Calculations on a (100)-oriented slab of barium copper sulfide fluoride (BaCuSF) (thickness of about 8 Å, with substitution of the outermost F by H) with HSE06 yield an electron affinity χ of 1.6 eV.
Calculations on the (110) facet of NaCaCoH6 (F-43m) (9.8-Å-thick slab) with HSE06 yield a surface energy γ of 0.6 J/m².
Calculations on the (110) facet of Mg5Rh4Pt (P4/mmm) (8.7-Å-thick slab) with HSE06 yield a density of states within about 0.2 eV of the Fermi energy of 0.376 states/eV per atom.
Calculations on neutral scandium on the yttrium site (Sc_Y) in YSc2O4 (Cmcm) (42-atom simulation cell) with PBEsol yield a density of states within about 0.4 eV of the Fermi energy of 0.263 states/eV per atom.
With r2SCAN+rVV10, we obtain for neutral gold on the indium site (Au_In) (site 2 of 2) in Pd15AuIn4 (P4/mmm) (relative to the pure elements, supercell of 40 atoms) an energy of formation of 1.7 eV.
Calculations on the (10-10) facet of Ti10Sn7 (P-31m) (14.1-Å-thick slab) with HISS yield a calculated VBM–CBM gap of 0.0 eV.
Calculations on a neutral N vacancy (site 4 of 7) in In2Ga6N7As (P3m1) (48-atom cell, from the pure elements) with PBEsol yield an energy of formation of 2.9 eV.
With HSE06+D3, we obtain for MgVI4 (P2/m) a conduction-band effective mass of 0.50 m₀.